DFT results

We ran revPBE+D3(BJ) on a two-dimensional (2D) nanosheet of BiSb5Se3Te6 (+0.75% uniaxial strain along a shortest lattice vector) and found that its hole effective mass mh* harmonically averaged over directions is 0.403 m_e. When BeS2 (space group Cccm, #66) (+4.5% biaxial strain in the (001) plane) is calculated with PBE+D3, the hole effective mass mh* harmonically averaged over directions is 0.311 m_e. We ran AM05 on a two-dimensional (2D) nanosheet of Cd3ZnBr8 (on the lattice of Cd3ZnCl8) and found that its hole effective mass mh* harmonically averaged over directions is 0.727 m_e. We ran PBE+D3(BJ) on Mo2S3Te (space group Imm2) (+1.6% uniaxial strain along [100]) and found that its hole effective mass mh* harmonically averaged over directions is 1.846 m_e, its strain energy per atom is 2.594 meV/atom and its uniaxial stress (tension positive) is 2.792 GPa. We ran DFT (LDA) on InSbSe2Te (space group R3m, #160) (remark: doubtful: the gap is so narrow that the bands may be inverted) and found that its hole effective mass mh* harmonically averaged over directions is 0.262 m_e. We ran DFT-PBEsol on HfSn2SiO8 (space group Cmm2, #35) (-1.5% uniaxial strain along [010]) and found that its hole effective mass mh* harmonically averaged over directions is 1.623 m_e, its strain energy per atom is 3.827 meV/atom and its uniaxial stress (tension positive) is -7.061 GPa. When Sr2BiTaO6 (space group Pmm2, #25) (at 4 GPa) is calculated with DFT-r2SCAN (remark: doubtful), the hole effective mass mh* harmonically averaged over directions is 1.122 m_e. We ran DFT-PBEsol on BaSrHfZrO6 (space group R-3m, #166) (+2% uniaxial strain along [1-100]) (remark: doubtful) and found that its hole effective mass mh* harmonically averaged over directions is 1.201 m_e. We ran DFT-r2SCAN on K2TaSbO6 (space group P4/mmm, #123) (remark: doubtful) and found that its hole effective mass mh* harmonically averaged over directions is 1.223 m_e. When Ga2InN3 (space group R3, #146) (+1.6% uniaxial strain along [0001], other dimensions held) is calculated with mBJ, the hole effective mass mh* harmonically averaged over directions is 0.514 m_e. We ran DFT-PBE on K2PtC2 (space group P-3m1, #164) (remark: doubtful) and found that its hole effective mass mh* harmonically averaged over directions is 0.505 m_e. We ran DFT-PBEsol on GaAlTe3 (space group Cm, #8) (remark: doubtful: the gap is so narrow that the bands may be inverted) and found that its hole effective mass mh* harmonically averaged over directions is 0.465 m_e. We ran GFN1-xTB (tight binding) on willemite-II silicon nitride (remark: doubtful) and found that its hole effective mass mh* harmonically averaged over directions is 2.399 m_e. When HfVO4 (space group P21, #4) is calculated with DFT-r2SCAN (remark: doubtful: the gap is so narrow that the bands may be inverted), the hole effective mass mh* harmonically averaged over directions is 1.618 m_e. We ran PW91 on fluorite calcium fluoride (-0.5% biaxial strain in the (001) plane) (remark: doubtful) and found that its hole effective mass mh* harmonically averaged over directions is 2.016 m_e. When Sn2ZrTiO4S2 (space group I4mm, #107) is calculated with DFT-r2SCAN, the hole effective mass mh* harmonically averaged over directions is 0.353 m_e. We ran DFT-r2SCAN on bixbyite indium oxide (-3% biaxial strain in the (001) plane, other dimensions held) (remark: doubtful) and found that its hole effective mass mh* harmonically averaged over directions is 3.067 m_e. When TaNbO5 (space group P2/m) (+1.5% shear strain between [001] and [010]) is calculated with DFT-PBEsol, the hole effective mass mh* harmonically averaged over directions is 1.736 m_e, the strain energy per atom is -0.489 meV/atom and the τ is 0.497 GPa. We ran RPBE on NaSbF6 (space group Fm-3m) (+1.6% uniaxial strain along [110], other dimensions held) (remark: doubtful) and found that its hole effective mass mh* harmonically averaged over directions is 5.460 m_e. When HfZr2TiO8 (space group P-42m, #111) (+1.5% biaxial strain in the (001) plane) is calculated with SCAN (remark: doubtful), the hole effective mass mh* harmonically averaged over directions is 1.701 m_e. When WMoO6 (space group P4mm, #99) is calculated with DFT-PBE (remark: doubtful: the gap is so narrow that the bands may be inverted), the hole effective mass mh* harmonically averaged over directions is 1.674 m_e. We ran DFT-PBEsol on Na4SeSO8 (space group F222, #22) (remark: doubtful) and found that its hole effective mass mh* harmonically averaged over directions is 5.090 m_e. We ran rev-vdW-DF2 on phosphorus trioxide (P2O3) (space group Fd-3m, #227) (remark: doubtful) and found that its hole effective mass mh* harmonically averaged over directions is 4.331 m_e. We ran DFT-PBEsol on CdZn3S2Se2 (space group Cmm2, #35) (+1.6% biaxial strain in the (100) plane) and found that its hole effective mass mh* harmonically averaged over directions is 0.268 m_e, its strain energy per atom is 3.844 meV/atom and its mean in-plane normal stress in the tension-positive convention is 1.865 GPa.